Computed values

formula  space group  theory  result
Sr2Au2Ga  C2/c  r2SCAN meta-GGA  ε′(633 nm) -10; imaginary part of the dielectric constant at a wavelength of 633 nm 12
Ba2YCr3O7  Pmmm  r²SCAN+U  EFG tensor eigenvalue Vzz for Ba -11.2 ×10²¹ V/m²; electric field gradient asymmetry η at the barium nucleus 0.72; Ba NQCC (absolute value) 63.9 MHz; maximum barium nuclear quadrupole resonance (NQR) frequency 34.6 MHz; EFG tensor eigenvalue Vzz for Y -1.61 ×10²¹ V/m²; electric field gradient asymmetry η at the yttrium nucleus 0.15
Tb3Ru4Al12  P63/mmc  r2SCAN meta-GGA  site-projected moment m(Tb), neglecting 4f moments 0.06 Bohr magnetons
Sn3Se4  C2/m  r²SCAN+rVV10  elastic tensor component C46 8.9 GPa
C15H11ClO2  P-1  r²SCAN+rVV10  conduction-band density-of-states effective mass 6.2 m0; effective density of states in the conduction band at 300 K 3.9e+20 cm^-3; ΔE to next CB 0.18 eV; hole effective mass 4.0 m0; valence band DOS mass 4.6 m0; valence band effective density of states Nv at 300 K 2.5e+20 cm^-3
C15H17ClO  P21  r²SCAN+rVV10  conduction-band density-of-states effective mass 6.7 m0; effective density of states in the conduction band at 300 K 4.3e+20 cm^-3; ΔE to next CB 0.00 eV; hole effective mass 14 m0; valence band DOS mass 10 m0; valence band effective density of states Nv at 300 K 8.4e+20 cm^-3
RuPt2Al3  P4/mmm  r2SCAN meta-GGA  Ru–Al nearest-neighbor distance 2.58 angstrom; Pt–Al nearest-neighbor distance 2.62 angstrom
Bi2Cu2ScO4Te2  I4/mmm  r²SCAN+rVV10  compression modulus 76 GPa